Computed values

hydrogenated amorphous carbon with 36 atomic percent hydrogen (simulated as C96H54), one Ar atom, at one cell's bottleneck, centred 1.6 Å from the nearest atom of the undisturbed glass, closest contact Ar to H 2.04 Å by r2SCAN+rVV10 (remark: not checked against measurements; the glass is a bond-switching model) -> activation energy of permeability (peak of the lowest-barrier path across the glass, gas-phase reference) 2.32 eV, E_TS − E_min for diffusion (TS: highest point of the easiest path through the glass, min: lowest-energy site) 2.36 eV, zero-point energy correction to the permeation barrier 0.03 eV
o-Hf0.5Zr0.5O2(100) on a-SiO2, Hf atom (bonded to 6 O at 2.04 to 2.30 Å; 0.9 Å into the orthorhombic Hf0.5Zr0.5O2 from the interface) in a stack by HSE06 hybrid DFT (remark: one small model of the interface; the alloy is an ordered stand-in) -> IAO atomic charge of hafnium in the electronic ground state 1.65 e
amorphous In-Ga-Zn oxide (In:Ga:Zn = 3:1:2), Zn atom (bonded to 5 O; 3.56 Å from the defect) at an O vacancy holding one H (charge +1; as H on metal; the missing O was bonded to 3 In; nearest metals In at 2.0 Å, In at 2.0 Å, In at 2.2 Å, Ga at 3.5 Å and Zn at 3.7 Å) by LAK on r2SCAN geometries (remark: such values missed their lab check; a learned potential made the glass) -> C_Q(⁶⁷Zn) 14.1 MHz
non-crystalline In–Ga–Zn oxide with [In]:[Ga]:[Zn] = 1:3:2, Zn atom (bonded to 4 O at 1.93 to 2.03 Å), defect-free, quenched sample 5 by r2SCAN with semicore states (remark: such values missed their lab check; a learned potential made the glass) -> C_Q(⁶⁷Zn) 18.8 MHz
diamond cubic Si (Fd-3m), B on Si's site next to In on Si's site, charge 0, C3v symmetry, local vibrational mode: the only one, 2-fold degenerate by PBEsol at r2SCAN's lattice (remark: the structure may be metastable in r2SCAN; the ground state's spin is unsure) -> harmonic vibrational frequency (64-site supercell, single k-point) 673 cm-1
a-Al2O3 slab with 7.2 surface OH per nm², reaction BuNH2* → BuNH2 at a full inhibitor layer of butylamine (bound by BuNH2 + OH* → C4H10N* + H2O; 3.6 per nm²), 1.11 nm² cell by transition-state theory on ωB97M-V//r2SCAN+rVV10 (remark: r2SCAN+rVV10 missed its lab check on layers' densities and losses; no saddle was found; one patch of a glass that a learned potential made; other bonds change too; the loss may only thin the layer; the slab has a lower form) -> log10(r_net / s⁻¹) per site at 150 °C, competing reactions neglected 3.3, log10(r_net / s⁻¹) per site at 250 °C, competing reactions neglected 5.7, log10(r_net / s⁻¹) per site at 350 °C, competing reactions neglected 7.4, log10(r_net / s⁻¹) per site at 450 °C, competing reactions neglected 8.6
tetragonal Al4Ca (I4/mmm), randomly placed Ca atoms on Al sites, 6.0 per 100 lattice sites, or 8% of the Al sites, atoms at rest, averaged over directions by r2SCAN + Kubo-Greenwood on PBEsol geometries (remark: not checked against measurements; the lattice partly rebuilt itself on relaxing) -> residual (zero-temperature) resistivity 164 uOhm cm, specific residual resistivity of the defects ρ_0/c 27 μΩ cm per % of sites
(Sc + Mo)-doped rutile TiO2 (8-f.u. cell, Ti sites substituted with 2 Sc and 1 Mo), lowest arrangement found, stress-free, space group Imm2, the ideal rutile cell's axes a ≤ b by r2SCAN+rVV10 (remark: this method missed its lab check; the cell is polar, so this may be a frozen ferroelectric's response; undoped rutile TiO2 comes out much too soft) -> soft TO mode frequency for E ∥ a 99 cm-1, soft phonon frequency for polarization along b 99 cm-1, frequency of the c-polarised soft phonon 105 cm-1, soft-mode dielectric strength normalised to the sum over all polar phonons (E ∥ a) 0.22, fraction of the b-axis ionic permittivity due to the soft mode 0.22, fractional soft-mode contribution to ε_ion along c 0.22
Ir(111)-(2×2)-O (θ = 1/4, fcc sites), Al atom (in C4H10Al; bonded to 2 C, and to O and 2 Ir of the surface) of reacted AlEt3 (split into C4H10Al (on Ir and O) and C2H5 (on O)), coverage 0.98 per nm² by r2SCAN ΔSCF on r2SCAN+rVV10 geometries (remark: its lab check passed, but had no case like this; its calibration, in a metal, may not carry over; other products may be lower) -> Fermi-referenced Al 2p3/2 XPS binding energy calibrated to a single measured peak 72.71 eV
monoclinic HfO2 (P21/c), Ir on Hf's site, charge -3, atom: Ir with 4 O at 2.01 to 2.08 Å and 1 Hf at 2.66 Å, part of the defect by r2SCAN ΔSCF (remark: such values missed their lab check, which had only other elements; the frozen core may make Ir's shifts too large) -> Ir 4f BE shift referenced to the iridium-on-hafnium defect with charge -1 -2.58 eV, Ir 4f BE shift due to initial-state effects, relative to the Ir-on-Hf defect at q = -1 -2.20 eV, Ir 4f XPS shift due to final-state effects (referenced to iridium substituting for hafnium in the -1 charge state) -0.38 eV
O-deficient site (V_O) with added S close to the a-SiO2/a-InGaZnO4 interface, 1.3 Å into the amorphous InGaZnO4 from interface 1 by HSE06 hybrid DFT (remark: one site in one model; shallow levels aren't counted; includes a wider rearrangement of the stack) -> stable charge state at the a-InGaZnO4 VBM 4 e, charge state of lowest formation energy at the conduction band minimum of amorphous InGaZnO4 0.00 e
interstitial O in non-crystalline In-Ga oxide of metal ratio In:Ga = 1:1, at a site where it rests at charge 0 as a peroxide ion, with O bonded to Ga at 1.95 Å, and O bonded to Ga at 1.92 Å, Ga at 1.96 Å by DD-PBE0 (remark: a learned potential made the glass; not checked against measurements, and a related check on crystals missed; a single hole may be bound too weakly; one site in one model) -> (0/1−) charge transition level below the CBM 1.26 eV, (1−/2−) charge transition level below the CBM 1.44 eV, (0/1−) charge transition level above the VBM 2.45 eV, (1−/2−) charge transition level above the VBM 2.27 eV